| formula | space group | method | atomic volume [Å³ per atom] |
|---|---|---|---|
| YLa$_5$P$_2$As$_4$ | #12 | r²SCAN | 28.3 |